LAK on r2SCAN geometries run on amorphous In-Zn-O with In:Zn = 2:1, O atom (bonded to 3 In; 3.57 Å from the defect) at an O vacancy holding one H (charge +1; as H on metal; the missing O was bonded to 3 In and 1 Zn; nearest metals In at 2.0 Å, Zn at 2.2 Å, In at 2.2 Å, In at 2.7 Å and Zn at 3.3 Å) (remark: such values missed their lab check; a learned potential made the glass) finished: quadrupole coupling C_Q of ¹⁷O = 1.69 MHz
LAK on r2SCAN geometries run on a-InGaZnO (In:Ga:Zn = 1:4:1), O atom (bonded to 2 In and 1 Ga; 2.82 Å from the defect) at an O vacancy holding one H (charge -1; as H on metal; the missing O was bonded to 3 Ga; nearest metals Ga at 1.7 Å, Ga at 1.7 Å, Ga at 1.7 Å, Ga at 3.5 Å and Ga at 3.7 Å) (remark: such values missed their lab check; a learned potential made the glass; metals trap two of the electrons, and in HSE06 such forms are almost never as stable as charge +1) finished: quadrupole coupling C_Q of ¹⁷O = 4.82 MHz
HSE06 on r2SCAN geometries run on InGaZnO₄ in the amorphous state, O atom (bonded to 2 In, 1 Ga and 1 Zn; 3.80 Å from the defect) at an O vacancy with one H 2.7 Å away (charge -1; as H on metal; the missing O was bonded to 1 In and 3 Zn; the metals nearest to the vacant site are In at 1.4 Å, Zn at 2.2 Å, Zn at 2.4 Å, Zn at 3.0 Å and In at 3.2 Å) (remark: such values missed their lab check; a learned potential made the glass; metals trap two of the electrons, and in HSE06 such forms are almost never as stable as charge +1; includes a lasting rearrangement of the glass) finished: quadrupole coupling C_Q of ¹⁷O = 2.46 MHz
r2SCAN run on amorphous In-Ga-Zn oxide (In:Ga:Zn = 3:2:1), O atom (neighbours Ga at 1.91 Å (which has 5 O), Zn at 1.97 Å (4 O), Ga at 1.98 Å (4 O), In at 2.23 Å (6 O); 2.34 Å from the defect) at an O vacancy (charge 0; the missing O was bonded to 1 In, 2 Ga and 1 Zn; nearest metals In at 1.6 Å, Ga at 1.6 Å, Ga at 2.7 Å, Zn at 3.1 Å and Ga at 3.2 Å) (remark: such values missed their lab check; a learned potential made the glass; the structure isn't a minimum in HSE06; the sign means little, as η is near 1) finished: quadrupole coupling C_Q of ¹⁷O = -2.14 MHz, field-gradient asymmetry η = 0.90